Simulation summary

We ran rev-vdW-DF2 on the reaction CH3C(CH3)CHC(CH3)CH3* → Hdmpd* + H* on Ru(10-15) (Hdmpd: 2,4-dimethyl-1,3-pentadiene) (remark: this method missed its lab check) and found that its activation energy (Ea) relative to the adsorbed reactant state is 0.14 eV.
When CCCHO(ads) → HCO(ads) + C2(ads) on Mo(111) is calculated with RPBE//rev-vdW-DF2, the activation energy (Ea) relative to the adsorbed reactant state is 0.34 eV.